Calculated properties

We ran MACE-MPA-0 (machine-learned potential) on Ba<sub>2</sub>IrO<sub>4</sub> [I4/mmm] (ε = -1.5% along [110], all other strain components zero) and found that its E<sub>strain</sub> is 1.902 meV per atom and its σ (uniaxial, tension positive) is -2.599 GPa.

We ran LDA on AlNbO<sub>4</sub> [P2/c] (-1% biaxial strain parallel to (100)) and found that its E<sub>strain</sub> is 1.367 meV per atom and its avg. in-plane stress (+ = tension) is -1.755 GPa.

When LaNiAl<sub>4</sub>Ge<sub>2</sub> [R-3m] (-2% biaxial strain parallel to (0001)) is calculated with MACE-MPA-0 (machine-learned potential), the E<sub>strain</sub> is 6.452 meV per atom and the avg. in-plane stress (+ = tension) is -2.665 GPa.

When ordered Mg<sub>0.5</sub>Hg<sub>0.5</sub>O [R-3m] (ε = +2% along [1-100], all other strain components zero) is calculated with PBEsol, the E<sub>strain</sub> is 2.005 meV per atom and the σ (uniaxial, tension positive) is 2.736 GPa.

When Ba2 Cu2 S1 Se1 Te1 [Cm, #8] ((001) biaxial strain, ε = +2%) is calculated with PBEsol, the E<sub>strain</sub> is 4.233 meV per atom and the avg. in-plane stress (+ = tension) is 1.300 GPa.

We ran PBEsol on Sr<sub>2</sub>AlNbO<sub>6</sub> [I4/m] (uniaxial strain ε = -2.4% along [110]) and found that its E<sub>strain</sub> is 5.608 meV per atom and its σ (uniaxial, tension positive) is -6.548 GPa.

We ran PET-OMAD-S (machine-learned potential) on ordered Ge<sub>0.75</sub>Si<sub>0.25</sub> [P-4m2] (uniaxial strain ε = +3% along [001]) and found that its E<sub>strain</sub> is 4.877 meV per atom and its σ (uniaxial, tension positive) is 2.488 GPa.

When ordered K<sub>1.5</sub>Rb<sub>0.5</sub>GeAs<sub>2</sub> [Cm] (uniaxial strain ε = +2% along [100]) is calculated with MACE-MPA-0+D3(BJ) (machine-learned potential), the E<sub>strain</sub> is 1.214 meV per atom and the σ (uniaxial, tension positive) is 0.635 GPa.